First-principles data

compound, space group, system, functional, result
Na2MnGeO4, Pc, "Sb substituting for Mn, 1 in 4", r²SCAN, lattice parameter a 5.332 angstrom; b 6.012 angstrom; unit cell dimension c 8.874 angstrom; average nearest-neighbor distance at the 4-coordinate dopant site 2.219 angstrom; relative variation of the volume per atom 2.381 %
TiSnSe2Te2, P2/m, -, r²SCAN+D3(BJ), lattice parameter a 6.408 angstrom; b 3.733 angstrom; unit cell dimension c 6.905 angstrom